Calculated properties

Ba3ZrRu2O9 (space group P63/mmc), neutral Vac_Ru defect, 30-atom host supercell | SCAN | density of states within about 0.4 eV of the Fermi level 0.528 states/eV per atom
yttrium nickel borocarbide (YNi2B2C) (space group I4/mmm), neutral Vac_Ni defect, 30-atom host supercell | GGA-PBEsol | density of states within about 0.4 eV of the Fermi level 0.379 states/eV per atom
Rh (space group Fm-3m), neutral Rh interstitial, 27-atom cell | GGA-PBEsol | density of states within about 0.4 eV of the Fermi level 1.267 states/eV per atom
ScBAs2 (space group Cm), Cd_Sc defect (12-fold site), substitution level 1/9 | LDA | density of states within about 0.4 eV of the Fermi level 0.290 states/eV per atom
LaPd5 (space group P6/mmm) | GGA-PBEsol | density of states within about 0.4 eV of the Fermi level 0.718 states/eV per atom
Hf3Ti3NiAl2 (space group Amm2) | SCAN | density of states within about 0.4 eV of the Fermi level 0.946 states/eV per atom
Ru5Si3 (space group Pbam) | r²SCAN | density of states within about 0.4 eV of the Fermi level 0.671 states/eV per atom
nickel disilicide (NiSi2) (space group Fm-3m) | GGA-PBEsol (remark: doubtful) | density of states within about 0.4 eV of the Fermi level 0.263 states/eV per atom
B2NAs (space group C2/m), C_N defect, 12.5% C substitution | r²SCAN | density of states within about 0.4 eV of the Fermi level 0.143 states/eV per atom
Si5C4Ge (space group Cm), neutral Vac_C defect (site 2 of 2), 30-atom host supercell | GGA-PBEsol | density of states within about 0.4 eV of the Fermi level 0.118 states/eV per atom
Ti2NbCN2 (space group P3m1), neutral Vac_Nb defect, 24-atom host supercell | GGA-PBE | density of states within about 0.4 eV of the Fermi level 0.343 states/eV per atom
3C-silver | SCAN | density of states within about 0.4 eV of the Fermi level 0.269 states/eV per atom
CaPd3O4 (space group Pm-3n), N substituting for O, 1 in 16 | GGA-PBEsol (remark: doubtful) | density of states within about 0.4 eV of the Fermi level 0.249 states/eV per atom
NbMo3Se8 (space group Pmm2), Cl_Se defect (site 3 of 4), substitution level 1/16 | PBE+D3(BJ) | density of states within about 0.4 eV of the Fermi level 0.345 states/eV per atom
NbWMo (space group P3m1), neutral W_Nb defect, 27-atom host supercell | r²SCAN | density of states within about 0.4 eV of the Fermi level 0.444 states/eV per atom
TiPt8 (space group I4/mmm) | GGA-PBEsol | density of states within about 0.4 eV of the Fermi level 0.823 states/eV per atom
Nb2WVO8 (space group Cmm2) | r²SCAN (remark: not the ground state) | density of states within about 0.4 eV of the Fermi level 0.244 states/eV per atom | spin polarisation near the Fermi level 28.67 % | largest spin moment on one atom 1.582 μB
Si2CGe (space group Pm), neutral C vacancy (site 2 of 3), 24-atom cell | GFN1-xTB (tight binding) | density of states within about 0.4 eV of the Fermi level 0.189 states/eV per atom
CSi2 (space group P3m1) | GGA-PBEsol | density of states within about 0.4 eV of the Fermi level 0.225 states/eV per atom
ζ′-Au5Sn, neutral Au_Sn defect, 24-atom host supercell | GGA-PBE | density of states within about 0.4 eV of the Fermi level 0.352 states/eV per atom
silver ferrite (AgFeO2) (space group R-3m), Mn_Fe defect, 25% Mn substitution | RPBE | density of states within about 0.4 eV of the Fermi level 0.532 states/eV per atom | spin polarisation near the Fermi level -73.19 % | net spin moment of the cell 5.408 μB | largest spin moment on one atom 2.292 μB
monteponite (cadmium oxide) | GGA-PBEsol (remark: doubtful) | density of states within about 0.4 eV of the Fermi level 0.046 states/eV per atom
molybdenum (Mo) (space group Im-3m) | r²SCAN | density of states within about 0.4 eV of the Fermi level 0.597 states/eV per atom
TiNbGe2 (space group Cmmm), Ta_Ti defect, 25% Ta substitution | GGA-PBE | density of states within about 0.4 eV of the Fermi level 0.536 states/eV per atom
TaNb2N3 (space group P-6m2), Bi_Nb defect, doped at 1 in 8, biaxially strained by +1.5% in the (0001) plane | r²SCAN | density of states within about 0.4 eV of the Fermi level 0.179 states/eV per atom
NbW2MoSe8 (space group Pmm2), neutral Se_W defect (site 1 of 2), 24-atom host supercell | GGA-PBE | density of states within about 0.4 eV of the Fermi level 0.447 states/eV per atom
Cu2SnBi (space group P-6m2), neutral Bi_Cu defect, 32-atom host supercell | GGA-PBE | density of states within about 0.4 eV of the Fermi level 0.335 states/eV per atom
BaPt5 (space group P6/mmm), Ag substituting for Pt (6-fold site), 6.67% Ag | r²SCAN (remark: doubtful: the average over energy may be far from the value at the Fermi level itself, and can even change the other way) | density of states within about 0.4 eV of the Fermi level 0.638 states/eV per atom
Ba2SrPt3Sb3 (space group R32), Bi_Sb defect, substitution level 1/12 | r²SCAN | density of states within about 0.4 eV of the Fermi level 0.518 states/eV per atom
Ba2PtAuAs2 (space group P-6m2), neutral Au-on-Pt antisite, 24-atom cell | BLYP | density of states within about 0.4 eV of the Fermi level 0.250 states/eV per atom
Al4Hf2C5 (space group C2/m), Ta_Hf defect, substitution level 1/6 | GGA-PBEsol | density of states within about 0.4 eV of the Fermi level 0.140 states/eV per atom
TaNbW2Si8 (space group P-1) | GGA-PBEsol | density of states within about 0.4 eV of the Fermi level 0.249 states/eV per atom | shear modulus (Hill average) 170.2 GPa | Young's modulus (Hill average) 401.4 GPa | highest zone-centre vibration of the computed cell 402.8 cm⁻¹ | energy of mixing from TaWSi4 and NbWSi4 in the C2/m structure -0.240 meV/atom | Poisson's ratio (Hill average) 0.179